DFT results

tetragonal Mn3Co4Ga in I4/mmm was studied in r2SCAN, where its atomic volume equals 11.4 A^3/atom.
Within RPBE, the (112) face of tetragonal BaPd2PbAs in P4/nmm (slab: large) is found to have an Ead of C using RPBE of 3.30 eV, an Ead of O using RPBE of 0.60 eV and a RPBE adsorption energy difference E_ads(C) − E_ads(O) of 2.697 eV.
Within r2SCAN+rVV10, tetragonal Ba3ZnON2 in P4/mmm is found to have an atomic volume of 21.8 A^3/atom.
Within r2SCAN+rVV10, orthorhombic CuPtSbS2 in Pnma is found to have an E_form of -0.37 eV per atom.
rhombohedral yttrium hydride oxide in R-3m was studied in r2SCAN, where its electronic contribution to the dielectric constant from r2SCAN equals 4.34.
Within the study of a defect (r2SCAN, against HSE06's band edges), the Zn interstitial (Zn_{i}) in trigonal Ba2CaO3 in P-3m1 is found to have a ΔEf of the defect at midgap under optimal growth conditions for its formation of -0.10 eV and an interstitial E_f at EF = Eg/2 (elemental chemical potential) of -0.19 eV.
Within the study of a defect (r2SCAN, against HSE06's band edges), a Mn dopant on a Ge site (MnGe) in orthorhombic Sn3GeO8 in Immm is found to have a ΔEf of the defect at midgap under optimal growth conditions for its formation of 0.09 eV and a mid-gap defect formation energy minimised over sites and allowed chemical potentials of 0.09 eV.
anti-Ruddlesden-Popper Ca4Sb2O (start: r²SCAN) was studied in GW (G₀W₀@r2SCAN), where its calculated band-gap energy equals 2.13 eV.
The (010) face of orthorhombic Y2Cu2Ge3 in Cmcm was studied in RPBE, where its Ead of O using RPBE equals -0.939 eV.
Within r2SCAN, calcium dissolved at low concentration in trigonal discandium carbide in P-3m1 is found to have a solution energy of Ca on the Sc site of 1.20 eV, a ΔH_sol(Ca on Sc site) at saturation of 1.20 eV, a volume change per Ca atom substituting for Sc of 7.8 Å3 and a binding energy E_bind of the Ca–vacancy pair (Ca on the Sc sublattice) of 0.38 eV.
Within r2SCAN, LaPd2Si2 in I4/mmm (temperature: 1200, phases: crystal) is found to have a mean atomic volume of the crystalline phase from first-principles MD at 1200 K of 19.26 A^3/atom.
Within r2SCAN, the (201) face of tetragonal TiTa2B2 in P4/mbm is found to have a r²SCAN ΔE_ads(O) of -2.866 eV.